DFT results

Within HSE06 hybrid DFT, a vacant O site near the interface of amorphous Al2O3 on bixbyite-phase In2O3(001) (5.2 Å into the amorphous Al2O3 from interface 1) (remark: one site in one model; the defect moves or rebonds away from this site; a nearby site is lower; a lower state of another sort isn't counted; a lower structure may be missing; this method missed its lab check) is found to have a transition level above valence band of bixbyite In2O3 (+2/+1) of 2.34 eV.